Simulation summary

Within r²SCAN, a (11-24) slab of BaCuSi (P6<sub>3</sub>/mmc, no. 194) is found to have a surface formation energy of 0.77 J/m2. Within r²SCAN, the (001) surface of SrCaTiO4 (Pbcm) is found to have a surface formation energy of 0.96 J/m2. Within r²SCAN, a (0001) slab of Mo<sub>5</sub>Ga (P-3m1, no. 164) is found to have a surface formation energy of 2.54 J/m2. A (11-20) slab of LaCo<sub>2</sub>Al<sub>3</sub> (P6/mmm, no. 191) was studied in r²SCAN, where its surface formation energy equals 1.47 J/m2.